DFT results

With HSE03, we obtain for a sheet of CdCl2-type CoCl2 (R-3m) (3 layers) an ionization potential of 8.10 eV. Calculations on Ta2O5(010) (Pmmn, no. 59) (t_film = 6.5 Å) with HSE06@PBE yield an ionization potential of 6.82 eV. With DFT (PBE), we obtain for MgZnO2(100) (Pmn21, no. 31) (t_film = 5.0 Å) an ionization potential of 5.67 eV. With PBE+D3(BJ), we obtain for a two-dimensional structure of Janus SnSSe (P3m1, no. 156) (layer number N = 1) (remark: doubtful) an ionization potential of 6.28 eV. With HSE06@PBE, we obtain for MgCd2O3(11-20) (P3m1, no. 156) (t_film = 5.1 Å) an ionization potential of 6.75 eV. With HSE06 hybrid DFT, we obtain for a two-dimensional structure of AlBN2 an ionization potential of 6.16 eV. Calculations on Mg3ZnO4(110) (P4/mmm, no. 123) (t_film = 4.2 Å) with DFT (PBEsol) yield an ionization potential of 4.89 eV. Calculations on a two-dimensional structure of Al5GaTe3Se3 with DFT-LDA (remark: doubtful) yield an ionization potential of 5.59 eV. Calculations on the (11-20) surface of CdSnMoO6 (P312) (10.7 Å film) with DFT (PBE) yield an ionization potential of 7.39 eV. With HSE06@PBE, we obtain for cubic AlP(110) (t_film = 17.5 Å) an ionization potential of 6.18 eV. With revPBE+D3(BJ), we obtain for BeZn2S2Se(010) (Imm2, no. 44) (t_film = 16.7 Å) an ionization potential of 5.69 eV. With PBEsol+D3(BJ), we obtain for a two-dimensional structure of Zn2GeP2Cl2 (C2, no. 5) (2 monolayers) (remark: doubtful) an ionization potential of 4.12 eV. With DFT (PBEsol), we obtain for Ga3AlP2As2(010) (Cm, no. 8) (t_film = 7.9 Å) an ionization potential of 5.26 eV. With HSE06@PBE, we obtain for monoclinic NaOH(010) (t_film = 5.1 Å) an ionization potential of 5.64 eV. With optB88-vdW, we obtain for CdZnSeTe(11-20) (R3m, no. 160) (t_film = 6.4 Å) an ionization potential of 5.54 eV. With DFT (PBEsol), we obtain for alpha-Al2O3(0001) (R-3c, no. 167) (t_film = 4.4 Å) an ionization potential of 5.71 eV. Calculations on SnGeTe2(010) (Cm, no. 8) (t_film = 8.6 Å) with DFT (PBEsol) yield an ionization potential of 4.51 eV. With DFT (PBE), we obtain for the (010) face of brookite (TiO2) (t_film = 13.9 Å) an ionization potential of 7.73 eV. As measured, TiO2 (phase not stated) has an ionisation energy of 7.3 eV. With r2SCAN meta-GGA, we obtain for In3Al2GaN6(010) (Cm, no. 8) (t_film = 10.0 Å) an ionization potential of 5.28 eV. With HSEsol, we obtain for InGaPAs(11-20) (P3m1, no. 156) (t_film = 4.1 Å) an ionization potential of 6.05 eV. Calculations on Cd3HgZnTe5(010) (Cm, no. 8) (t_film = 4.5 Å) with DFT (PBEsol) yield an ionization potential of 5.29 eV. Calculations on 2H-AgCoO2(11-20) (P63/mmc, no. 194) (t_film = 7.2 Å) with HSEsol yield an ionization potential of 5.95 eV. With DFT (PBE), we obtain for CdZnO2(11-20) (R3m, no. 160) (t_film = 6.9 Å) an ionization potential of 5.73 eV. Calculations on the (10-10) surface of wurtzite MgSe (P63mc) (3.7 Å film) with DFT-LDA yield an ionization potential of 6.25 eV.